Computed values

crystal, system, method, remark, isotropic ¹⁷O hyperfine coupling a [MHz], axial ¹⁷O hyperfine coupling b (A∥ = a + 2b) [MHz], quadrupole coupling eQVzz/h of ¹⁷O [MHz], net spin on the atom (in its Voronoi cell) [electrons]
m-HfO2, "W–C defect pair (W_Hf–C_O), charge +1, spin 1/2, on the O site with 4 Hf at a mean 2.20 Å, about C1 symmetry, nucleus: O with 3 Hf at 2.15 to 2.27 Å, 1 W at 2.20 Å, 1 C at 2.44 Å and 1 O at 2.44 Å, 2.44 Å from the atom with the most spin", DD-PBE0 on HSE06 geometries, this charge is never the stable one, -43.0, -15.7, -2.84, 0.096